compound; case; method; remark; result
a single P adatom on Rh(100); -; GGA-PBEsol; not checked against measurements; adsorption energy relative to the free atom (negative = bound) -6.913 eV
bixbyite indium oxide; silver incorporated on the indium sublattice, In site surrounded by 6 O atoms averaging 2.18 Å away, m_tot(q = +2) = 0 μB, m_tot(q = +1) = 1 μB; r²SCAN; "the carrier changes its orbital on the way; such barriers missed their lab check, and real ones can be far lower"; non-radiative electron-capture barrier by Marcus theory, starting from charge state +2 0.31 eV